DFT results

ZnTeO4 (P2/c)
functional: hybrid DFT (HSE06)
calculated Eg: 2.71 eV

cobalt iron aluminum nitride (CoFe3Al8N12) (No. 156)
functional: DFT (r2SCAN)
calculated Eg: 0.00 eV